compound & case & theory & remark & result \\
\hline
GeFCl + Cl⁺ + 2e⁻ channel in the electron ionization of gas-phase GeFCl$_2$ & - & ωB97M-V//ωB97X-D3(BJ) & not checked against measurements & thermodynamic threshold energy at 0 K 14.73 eV \\
TDMAHf on a bare molybdenum (110) surface & not dissociated, surface concentration 0.89E14 cm-2 & r²SCAN+rVV10 & - & total Bader charge summed over the adsorbate atoms, net of nuclear charge -0.42 e; Δφ upon adsorption -1.68 eV \\
α-cristobalite SiO2(101) with 4.9 single silanols per nm² & band of the bend of OH bonded to Si (the 3rd highest in wavenumber of 3 such; 2 modes per cell) at the reacting site after the step Hf-O-H* + ZrCl4 → Hf-O-ZrCl3* + HCl (earlier: HfCl4 binds at O-H and loses Cl as HCl, then H2O replaces the grafted group's Cl with OH, releasing HCl (three times)), 1.6 nm² cell & r²SCAN+rVV10 & such values missed their lab check in r2SCAN+rVV10; the product may have lower forms; less sure, as it couples to atoms that were held & intensity-weighted average harmonic wavenumber 866 1/cm; harmonic freq. (deuterated, H → D) 686 1/cm \\
the aqueous equilibrium [Ti(OH)4(H2O)2] + H2PO2⁻ + H⁺ ⇌ [Ti(H2PO2)(OH)3(H2O)2] + H2O & ligand, in any protonation state: hypophosphite & ωB97M-V/C-PCM//B3LYP-D4 with no outer waters and a literature proton hydration energy & not checked against measurements, and ωB97M-V/SMD's mean absolute error on binding constants is 8.1 log units & log K at 25 °C 12.5 \\
Fe(C$_3$H$_3$O$_4$)(H$_2$O)$_5$²⁺ (aq) & octahedral, sextet, ligand bound by 1 carboxyl O, protonated at carboxyl O; ligand, in any protonation state: malonate & B3LYP-D4/C-PCM with no outer waters & - & distance from the Fe center to the coordinated carboxyl oxygen 1.911 Å; shortest Fe–OH2 bond length 2.055 Å; Fe–H2O bond length (max) 2.075 Å \\
vapor-phase ligand metathesis of SiH(CH$_3$)$_3$ with AlH$_3$ giving SiH$_2$(CH$_3$)$_2$ and AlH$_2$(CH$_3$) & - & r²SCAN-D4//ωB97X-D3(BJ) & not checked against measurements & enthalpic barrier at 298 K from infinitely separated reactants along the singlet reaction path 62.2 kJ/mol \\
SiBCN (amorphous, 8 at% H, model formula Si$_{28}$B$_{24}$N$_{54}$C$_8$H$_{10}$) & reaction Si-N + NH3 → Si-NH2 + H-N of one molecule with one Si-N bond, cleavage of one 1.71 Å bond selected for a low-lying TS, attacked Si coordinated to 2 N and 1 C, departing N to 3 Si at 112° and 114° relative to the cleaved bond & r²SCAN+rVV10 & not checked against measurements; the glass is a bond-switching model; this glass's gap and easiest reactions may be those of defects & insertion energy of the intact molecule from the gas phase to a site beside the bond in the empty glass -1.88 eV \\
reaction Zn(OSiH$_3$)(g) + e⁻ → Zn⁺(g) + SiH$_3$O⁻(g) + e⁻ & - & ωB97M-V//ωB97X-D3(BJ) & not checked against measurements & thermodynamic threshold energy at 0 K 8.26 eV \\
SiClF* dissociation to SiF* + Cl* on Si-terminated IrSi(011) (cell axes ordered b < a < c) & - & harmonic transition-state theory on rev-vdW-DF2 & this method missed its lab check on barriers & lg(k$_{fwd}$/s⁻¹) at 200 °C 8.3; lg(k$_{fwd}$/s⁻¹) at 300 °C 9.1; lg(k$_{fwd}$/s⁻¹) at 400 °C 9.7; log10 of the site-normalized backward rate constant in s⁻¹ at unit coverages, 300 °C 9.2 \\
the gas-phase reaction Al(CH3CH(CH2)CH3)2(dmap) → Al(CH3NCH2CH(CH3)O)(CH3CH(CH2)CH3)2 + CH3 & dmap: 1-dimethylamino-2-propoxide & a collision-limit estimate on PBE0-D3(BJ) with Lindemann falloff & not checked against measurements & log₁₀ k$_{ub}$ (s⁻¹), upper bound at T = 300 °C and p(N$_2$) = 100 Pa -8.0 \\
ScF3(100) at its fivefold site & reaction Sc(py)* + 3 F* → Sc vacancy + ScF3(py)(g) (py = pyridine) at a top Sc atom (originally bonded to 5 F), 1.62 nm² cell & ωB97M-V//r²SCAN+rVV10 & not checked against measurements; the vacancy's form may be peculiar to r2SCAN+rVV10 & etch product desorption energy 5.71 eV \\
the gas-phase dissociation ReO2Cl3 → ReOCl3 + O & - & PBE0-D3(BJ)//ωB97X-D3(BJ) & not checked against measurements & BDE(0 K) 4.38 eV \\